Calculated properties

Calculations on C(i) in beta-Si3N4 (total spin moment of 1 μB in the +3 charge state and 0 μB in the +2 charge state, with a metastable structure in the +2 charge state) with HISS (remark: such values missed their lab check) yield a relaxation energy (charge +3, from the geometry of charge +2) of 1.74 eV, a Huang Rhys factor (charge +3, from the geometry of charge +2) of 24, an effective phonon energy (charge +3, along the +3/+2 configuration coordinate) of 69 meV, a relaxation energy (charge +2, from the geometry of charge +3) of 1.70 eV, a Huang Rhys factor (charge +2, from the geometry of charge +3) of 20 and an effective phonon energy (charge +2, along the +3/+2 configuration coordinate) of 81 meV.

Calculations on Si–Ge bond cleavage in Si(GeH3)(OH)2-GeH3 (a cluster model of SiGe) by NH3 in aqueous solution (associative pathway, 3 additional explicit waters, etchant concentration 1 mol/L) with ωB97M-V/SMD//B3LYP-D4 (remark: this method missed its lab check; the change with temperature is unreliable; ωB97M-V's barriers for Ge and SiGe are far above those from measured etch rates) yield a Gibbs energy barrier at 80 °C (largest rise from the reactants or any minimum reached first) of 86.2 kJ/mol and a log10 of the Eyring rate per bond in s⁻¹ (80 °C, 1 mol/L of etchant) of 0.1.

Calculations on the (223) surface of CoSi2 (fluorite structure, unreconstructed, terrace ending in a whole Si-Co-Si layer, vicinal to (111), second lowest-energy edge termination in PBEsol at midway chemical potentials, whose least coordinated atom is Si with 5 neighbours, stoichiometric) with PBEsol (remark: not checked against measurements) yield a surface energy of 2.05 J/m².

Calculations on Be-substituted wurtzite Zn0.67Mg0.33O (8.33% cation-site substitution) (0 GPa, Zn28Mg16Be4O48 quasirandom supercell, single configuration) with PBEsol (remark: not checked against measurements) yield a static permittivity perpendicular to c (at fixed strain) of 8.11 and a static permittivity along c (at fixed strain) of 9.04.